Bi3AsTe3S3 in P1, (100) slab | r2SCAN+rVV10 | surface energy γ 0.1 J/m2
CaSc3Ni8 in R3m, (01-12) surface, no spin | r2SCAN | surface energy γ 1.9 J/m2
BiAlTeCl4 in I-4, (110) slab | r2SCAN | surface energy γ 0.1 J/m2
iron gallium silicide Fe5Ga2Si in I4/mmm, (100) slab | r2SCAN | surface energy γ 1.7 J/m2
rhombohedral La2NiMnO6 in R-3, (11-20) surface | r2SCAN | surface energy γ 1.3 J/m2
thallium strontium bismuth oxide TlSr2BiO6 in C2/m, (100) slab | r2SCAN | surface energy γ 0.8 J/m2
Mg4TeSe2S in P-4m2, (201) slab | r2SCAN+rVV10 | surface energy γ 0.7 J/m2
barium cadmium phosphide BaCd2P2 in P-3m1, (10-11) slab | r2SCAN | surface energy γ 0.4 J/m2
HgZn3Te4 in I-42m, (110) surface | r2SCAN | surface energy γ 0.3 J/m2
intermetallic ZrAu in Cmcm, (010) slab | r2SCAN+rVV10 | surface energy γ 1.7 J/m2
InAl(BO3)2 in R-3, (10-14) slab | r2SCAN | surface energy γ 1.0 J/m2
intermetallic Gd2Ru3Al in P63/mmc, (10-12) slab | r2SCAN | surface energy γ 1.7 J/m2
alpha-lithium aluminum hexahydride, (14-50) slab | r2SCAN+rVV10 | surface energy γ 0.6 J/m2
intermetallic ScHf5 in P-62m, (11-22) slab | r2SCAN | surface energy γ 2.0 J/m2
Hf2ZrN4 in Pnma, (201) surface | r2SCAN | surface energy γ 1.6 J/m2
rhodium hafnium silicide Rh2HfSi in Fm-3m, (111) slab | r2SCAN (remark: perhaps lowered by a distortion) | surface energy γ 1.4 J/m2
Na3HgBi in P21/m, (011) surface | r2SCAN+rVV10 | surface energy γ 0.4 J/m2
Cu2BeSnS4 in I-4, (123) surface | r2SCAN (remark: may be polar) | surface energy γ 0.6 J/m2
cesium silver antimony chloride double perovskite in Fm-3m, (210) slab | r2SCAN+rVV10 (remark: perhaps lowered by a distortion) | surface energy γ 0.3 J/m2
Sr4Ti5Si4O22 in C2/m, (20-1) surface | r2SCAN | surface energy γ 1.2 J/m2
magnesium orthotellurate in R-3, (14-50) slab | r2SCAN | surface energy γ 1.5 J/m2
RbMgBO3 in P213, (201) surface | r2SCAN | surface energy γ 0.8 J/m2
calcium manganese oxide Ca5MnO6 in C2/m, (131) slab | r2SCAN | surface energy γ 0.8 J/m2
intermetallic NbPt2 in Immm, (013) slab | r2SCAN | surface energy γ 2.3 J/m2